{"compound": "Si", "system": "Al-B pair (Al_{Si}–B_{Si}), charge -1, spin 1/2, about C3v symmetry, nucleus: Si with 4 Si at 2.36 to 2.37 Å, 6.44 Å from the atom with the most spin, mean of 3 alike", "method": "r2SCAN on HSE06 geometries", "remark": "probably depends on the cell's size; the isotropic part lacks core polarization", "isotropic HFCC of ²⁹Si [MHz]": -3.70, "A_dip(²⁹Si) (A∥ = A_iso + 2A_dip) [MHz]": -1.84}
{"compound": "4H-SiC", "space_group": "P63mc", "system": "Al on Si's site next to interstitial O, 4H polytype, charge 0, spin 1/2, on the quasi-cubic site of Si, about Cs symmetry, nucleus: Si with 4 C at 1.82 to 1.88 Å, 1.82 Å from the atom with the most spin, mean of 2 alike", "method": "hybrid DFT (HSE06)", "remark": "the isotropic part lacks core polarization", "isotropic HFCC of ²⁹Si [MHz]": 31.6, "A_dip(²⁹Si) (A∥ = A_iso + 2A_dip) [MHz]": 0.89}
{"compound": "beta-Si3N4", "space_group": "P63/m, hexagonal", "system": "Ge substitutional on Si (Ge_{Si}), charge -1, spin 1/2, about Cs symmetry, nucleus: Si with 4 N at 1.70 to 1.75 Å, 3.15 Å from the atom with the most spin", "method": "PBEsol on HSE06 geometries", "remark": "this charge is never the stable one; the isotropic part lacks core polarization", "isotropic HFCC of ²⁹Si [MHz]": -24.8, "A_dip(²⁹Si) (A∥ = A_iso + 2A_dip) [MHz]": -0.93}
{"compound": "alpha-quartz SiO2", "space_group": "P3221, trigonal", "system": "Al-Ge pair (Al_{Si}–Ge_{Si}), charge 0, spin 1/2, about C1 symmetry, nucleus: Si with 4 O at 1.60 to 1.62 Å, 3.89 Å from the atom with the most spin", "method": "PBEsol on HSE06 geometries", "remark": "HSE06, which gave the structure, may spread the hole too far; the isotropic part lacks core polarization", "isotropic HFCC of ²⁹Si [MHz]": 9.92, "A_dip(²⁹Si) (A∥ = A_iso + 2A_dip) [MHz]": -0.62}